At the ωB97M-V/C-PCM//B3LYP-D4 with no outer waters level, the complex formation equilibrium [Ru(H$_{2}$O)$_{6}$]³⁺ + C$_{6}$H$_{4}$O$_{2}$²⁻ ⇄ [Ru(C$_{6}$H$_{4}$O$_{2}$)(H$_{2}$O)$_{4}$]⁺ + 2 H$_{2}$O in aqueous medium (ligand, in any protonation state: catecholate) (remark: the same calculation in ωB97M-V/SMD missed its lab check) shows a binding constant expressed as log10 K at 25 °C of 66.4. At the r2SCAN-D4//ωB97X-D3(BJ) level, the dissociative attachment of a free electron to RhOBr$_{2}$ (gas phase, products RhOBr⁻ and Br) (remark: not checked against measurements) shows a thermodynamic threshold energy at 0 K of 0.01 eV.